Computed values

GGA-PBE gives Zn4La2C2AsP (space group P4mm) an energy of mixing from Zn2LaCP and Zn2LaCAs in the P4mm structure of 2.825 meV/atom.